DFT results

* M-phase (P21/c) ZrO₂ (010) film with 6 layers of metal ions and vacuum on both sides, with 1 NH3 taken up on each face per 27 Å² cell: r2SCAN+rVV10 (remark: not checked against measurements; sensitive to the arrangement of H) magnitude of the vacuum-level offset between the two faces 0.00 eV, Δ(E_vac − E_VBM) relative to the bare film (bulk VBM, mean of the two faces) -1.41 eV
* isolated slab with 6 metal-atom layers built from bulk ferroelectric Pca21 HfO₂ in the (100) orientation, polar axis c, with 1 × (O replaced by NH) on each face per 25 Å² cell: r2SCAN+rVV10 (remark: not checked against measurements; sensitive to the arrangement of H) magnitude of the vacuum-level offset between the two faces 0.00 eV, Δ(E_vac − E_VBM) relative to the bare film (bulk VBM, mean of the two faces) -1.11 eV
* a free-standing (100) film of 6 cation layers cut from antipolar orthorhombic (Pbca) Hf0.5Zr0.5O2, indexed on a 10.0 × 5.2 × 5.1 Å cell, Hf and Zr in alternate planes, with 4 H2O taken up on each face per 27 Å² cell: PBEsol on r2SCAN+rVV10 geometries (remark: not checked against measurements; some molecules are loosely bound and turn easily; sensitive to the arrangement of H) magnitude of the vacuum-level offset between the two faces 0.01 eV